First-principles data

ferroelectric LiNbO3, neutral oxygen self-interstitial, 40-atom supercell, elemental reference states
functional: r²SCAN
energy of formation: 1.8 eV

PtAu (P-6m2, no. 187), (11-20) face, 8.3 Å slab
functional: GGA-PBEsol
surface formation energy: 1.7 J/m2

BaSrTi2O6 (R3m, no. 160), neutral vacancy on the strontium sublattice, 40-atom supercell, elemental reference states
functional: GGA-PBE
remark: doubtful: it includes the strain energy of another functional's geometry
energy of formation: 8.2 eV

CoFe (C2/m)
functional: GGA-PBE
cell parameter a: 9.017 Å
b lattice parameter: 2.827 Å
c-axis lattice parameter: 8.070 Å
∠(a, c) of the conventional cell: 117.0 deg

CsInI2 (P-3m1, no. 164), (10-10) face, 9.0 Å slab
functional: GGA-PBEsol
theoretical smallest valence-to-conduction band gap at the same k-point: 2.603 eV

Al2O3 (R-3)
functional: PBE0@PBE
theoretical smallest valence-to-conduction band gap at the same k-point: 8.490 eV
experiment: Al2O3 (α, R-3c): band gap 8.7 eV (single crystal)

BiSc2N3 (Immm, no. 71), (010) face, 4.8 Å slab
functional: GGA-PBE
surface formation energy: 0.3 J/m2

VPt3Se8 (P-3m1, no. 164), two-dimensional crystal, 1-layer
functional: LDA
magnetic moment per atom: 0.1 μ_B/atom

alpha-quartz SiO2 (P3121, no. 152), (10-10) face, 7.2 Å slab
functional: HSE06@PBE
theoretical electronic band gap: 3.9 eV
experiment: bulk SiO2 (hexagonal, P3121): band gap 8.9 eV (direct)

GeSn5N8 (Pm, no. 6)
functional: PET-OMat-S (machine-learned potential)
largest normal-mode wavenumber at the simulation cell's Brillouin-zone center: 777.0 1/cm

SnSi5Ge6 (P3m1, no. 156), neutral tin-on-germanium antisite (site 6 of 6), 36-site supercell
functional: GGA-PBE
average nearest-neighbor outward relaxation at the defect site: 0.129 Å
maximum host-atom displacement Δr_max: 0.134 Å

MoSeTe (P63mc), sheet, 3 layers
functional: LDA
theoretical electronic band gap: 0.2 eV

HfZrNbTe6, iodine substituting for tellurium (next to 1 Hf and 2 Zr) in a sheet, sublattice concentration 1/18
functional: GGA-PBEsol
remark: doubtful
average DOS within approximately ±0.4 eV of the Fermi level: 0.508 states/eV per atom

rock salt NbC, (001) face, 17.7 Å slab
functional: LDA
average DOS within approximately ±0.2 eV of the Fermi level: 0.378 states/eV per atom

CuAlNBr (I212121, no. 24), neutral lithium at an interstitial site, (001) biaxial strain ε = +1.6% (indexed on the ordered crystal's axes), 32 atoms per cell, elemental reference states
functional: PET-OMat-S+D3(BJ) (machine-learned potential)
energy of formation: -0.5 eV

ZnCd3P8 (C222)
functional: GGA-PBEsol
remark: doubtful
direction-averaged hole mass m_h (harmonic mean): 0.634 m_e

cubic Laves phase CaPd2, hafnium substituting for calcium, 12.5% Hf doping
functional: GGA-PBEsol
average DOS within approximately ±0.4 eV of the Fermi level: 0.556 states/eV per atom

orthorhombic BaCl2 (Pnma, no. 62), (010) face, 4.7 Å slab
functional: rSCAN
conduction band minimum below the vacuum level: 2.0 eV

B32 NaTl
functional: PBE+D3(BJ)
average DOS within approximately ±0.2 eV of the Fermi level: 0.330 states/eV per atom
average band velocity magnitude at E_F: 7.101 10⁵ m/s

D03 Mg3La, calcium substituting for lanthanum, sublattice concentration 1/8
functional: r²SCAN
remark: doubtful
average DOS within approximately ±0.4 eV of the Fermi level: 0.442 states/eV per atom

TiMoN2 (P-6m2), (11-20) surface, 4.3 Å film
functional: GGA-PBE
WF: 3.9 eV

MnS2 (P-1)
functional: PBE+D3(BJ)
ΔE_f: -0.7 eV per atom
experiment: MnS2 (hauerite, Pa-3): formation enthalpy -223.8 kJ/mol (298 K)

BN (P-6m2, no. 187), two-dimensional crystal, 1-layer
functional: rev-vdW-DF2
ΔE_f: -1.3 eV per atom

Hg (P6/mmm, no. 191), magnesium substitutional (11-fold site), sublattice concentration 1/27
functional: PET-OMat-S (machine-learned potential)
substitution energy: -0.1 eV

NiBr2, sulfur substituting for bromine in a sheet, sublattice concentration 1/24
functional: r²SCAN
substitution energy: 1.8 eV

Hf4S2Se3Te3 (P3m1, no. 156)
functional: PBE+D3(BJ)
cell parameter a: 3.739 Å
c-axis lattice parameter: 24.92 Å

PdNiGeSi (Pmc21), (010) surface, 11.8 Å film
functional: GGA-PBEsol
average DOS within approximately ±0.2 eV of the Fermi level: 0.446 states/eV per atom

diamond cubic Si (Fd-3m)
functional: rev-vdW-DF2
theoretical electronic band gap: 0.7 eV
experiment: band gap 1.1 eV (crystalline)

RuRhAl2 (P4/mmm, no. 123), neutral rhodium-on-ruthenium antisite, 32-atom supercell, elemental reference states
functional: r²SCAN
remark: doubtful: it includes the strain energy of another functional's geometry
energy of formation: -1.1 eV

BaMg2N2 (P2/m, no. 10), (110) face, 8.0 Å slab
functional: GGA-PBE
surface formation energy: 0.2 J/m2

ScCl3 (R-3, no. 148), two-dimensional crystal, 3 ML
functional: PBE+D3(BJ)
electron band mass: 2.89 m_e

WIrO4 (I41md, no. 109), antimony substituting for iridium, 25% Sb doping
functional: SCAN
average DOS within approximately ±0.4 eV of the Fermi level: 0.444 states/eV per atom